Simulation summary

We ran r²SCAN on Ac(CN2)Cl (P21/m) and found that its main component Vzz of the EFG tensor at Ac is -26.7 ×10²¹ V/m², its actinium electric field gradient (EFG) asymmetry parameter is 0.13, its main component Vzz of the EFG tensor at C is -4.10 ×10²¹ V/m², its carbon electric field gradient (EFG) asymmetry parameter is 0.15, its main component Vzz of the EFG tensor at Cl is -2.00 ×10²¹ V/m² and its chlorine electric field gradient (EFG) asymmetry parameter is 0.84. When BaV10S16 (P-1) is calculated with r²SCAN, the main component Vzz of the EFG tensor at Ba is -5.62 ×10²¹ V/m², the barium electric field gradient (EFG) asymmetry parameter is 0.36, the Ba quadrupolar coupling magnitude is 32.1 MHz and the highest ν_NQR(Ba) is 16.4 MHz. We ran r²SCAN on Sc2FeCuC (P4/mmm) and found that its main component Vzz of the EFG tensor at Cu is 0.39 ×10²¹ V/m², its copper electric field gradient (EFG) asymmetry parameter is 0.00, its Cu quadrupolar coupling magnitude is 2.08 MHz, its highest ν_NQR(Cu) is 1.04 MHz, its main component Vzz of the EFG tensor at C is -1.81 ×10²¹ V/m² and its carbon electric field gradient (EFG) asymmetry parameter is 0.00. We ran r²SCAN on KH4F5 (I41/a) and found that its main component Vzz of the EFG tensor at K is -0.26 ×10²¹ V/m², its potassium electric field gradient (EFG) asymmetry parameter is 0.00, its K quadrupolar coupling magnitude is 0.378 MHz, its highest ν_NQR(K) is 0.189 MHz, its main component Vzz of the EFG tensor at H is 2.86 ×10²¹ V/m² and its hydrogen electric field gradient (EFG) asymmetry parameter is 0.01. We ran r²SCAN+rVV10 on SbCNS3F6 (P-1) and found that its main component Vzz of the EFG tensor at Sb is 2.94 ×10²¹ V/m², its antimony electric field gradient (EFG) asymmetry parameter is 0.74, its Sb quadrupolar coupling magnitude is 38.7 MHz, its highest ν_NQR(Sb) is 10.7 MHz, its main component Vzz of the EFG tensor at C is -1.68 ×10²¹ V/m² and its carbon electric field gradient (EFG) asymmetry parameter is 0.05. When Fr2CrAs2 (Ibam) is calculated with r²SCAN+rVV10, the main component Vzz of the EFG tensor at Fr is -13.4 ×10²¹ V/m², the francium electric field gradient (EFG) asymmetry parameter is 0.09, the main component Vzz of the EFG tensor at Cr is -3.63 ×10²¹ V/m², the chromium electric field gradient (EFG) asymmetry parameter is 0.09, the Cr quadrupolar coupling magnitude is 13.2 MHz and the highest ν_NQR(Cr) is 6.59 MHz. We ran r²SCAN on Ta4W3Ru (Pmmm) and found that its main component Vzz of the EFG tensor at Ru is 7.69 ×10²¹ V/m², its ruthenium electric field gradient (EFG) asymmetry parameter is 0.17, its Ru quadrupolar coupling magnitude is 85.6 MHz and its highest ν_NQR(Ru) is 25.5 MHz. When Ra2LuReO6 (Fm-3m) is calculated with r²SCAN, the main component Vzz of the EFG tensor at Ra is 6.42 ×10²¹ V/m², the radium electric field gradient (EFG) asymmetry parameter is 0.00, the main component Vzz of the EFG tensor at Lu is -4.21 ×10²¹ V/m², the lutetium electric field gradient (EFG) asymmetry parameter is 0.00, the Lu quadrupolar coupling magnitude is 355 MHz and the highest ν_NQR(Lu) is 76.1 MHz. When Cu2CdO4 (I41/a) is calculated with r²SCAN, the main component Vzz of the EFG tensor at Cu is -10.2 ×10²¹ V/m², the copper electric field gradient (EFG) asymmetry parameter is 0.25, the Cu quadrupolar coupling magnitude is 54.1 MHz, the highest ν_NQR(Cu) is 27.4 MHz, the main component Vzz of the EFG tensor at Cd is -0.157 ×10²¹ V/m² and the cadmium electric field gradient (EFG) asymmetry parameter is 0.00. When LaBeThN3 (P21/m) is calculated with r²SCAN, the main component Vzz of the EFG tensor at La is -9.71 ×10²¹ V/m², the lanthanum electric field gradient (EFG) asymmetry parameter is 0.43, the La quadrupolar coupling magnitude is 48.4 MHz, the highest ν_NQR(La) is 10.2 MHz, the main component Vzz of the EFG tensor at Be is -0.69 ×10²¹ V/m² and the beryllium electric field gradient (EFG) asymmetry parameter is 0.16. When La2Co4Ge3P (P4mm) is calculated with r²SCAN, the main component Vzz of the EFG tensor at P is 4.92 ×10²¹ V/m² and the phosphorus electric field gradient (EFG) asymmetry parameter is 0.00. When Sc3Ru2PtGa3 (P-62m) is calculated with r²SCAN, the main component Vzz of the EFG tensor at Sc is 1.28 ×10²¹ V/m², the scandium electric field gradient (EFG) asymmetry parameter is 0.27, the Sc quadrupolar coupling magnitude is 6.80 MHz, the highest ν_NQR(Sc) is 1.45 MHz, the main component Vzz of the EFG tensor at Ru is 6.09 ×10²¹ V/m² and the ruthenium electric field gradient (EFG) asymmetry parameter is 0.00.